{"compound": "rock salt Al0.75Sc0.25N with P on 4.17% of the anion sites", "system": "fully relaxed, single Al36Sc12P2N46 SQS", "method": "HSE06 on r²SCAN+rVV10 geometries", "remark": "the same calculation in r2SCAN+rVV10 missed its lab check", "ΔE relative to wurtzite [meV per formula unit]": 248.3}
{"compound": "Zr-doped layered hexagonal ZnO with charge-compensating cation vacancies (Zr on 4.17%, vacancies on 4.17% of cation sites), layers held flat", "system": "fully relaxed, single Zn44Zr2O48 SQS", "method": "DFT (PBEsol)", "remark": "not checked against measurements", "ΔE relative to wurtzite [meV per formula unit]": 85.2}
{"compound": "Li/Ti co-substituted GaN in the layered hexagonal phase, kept flat, with cation-site fractions of 12.5% and 25%, respectively", "system": "fully relaxed, single Ga30Ti12Li6N48 SQS", "method": "r2SCAN meta-GGA", "remark": "not checked against measurements", "ΔE relative to wurtzite [meV per formula unit]": 181.6}
{"compound": "rock-salt AlN co-doped with 4.17 at.% Ga and 4.17 at.% La (cation basis)", "system": "fully relaxed, single Al44Ga2La2N48 SQS", "method": "HSE06 on r²SCAN+rVV10 geometries", "remark": "the same calculation in r2SCAN+rVV10 missed its lab check", "ΔE relative to wurtzite [meV per formula unit]": 432.3}